[r2SCAN] Ca6Co(CN2)2N3 [P21212]: electron effective mass along c = 0.31 m0, conduction-band effective mass along a = 2.4 m0, electron mass parallel to the b-axis = 4.5 m0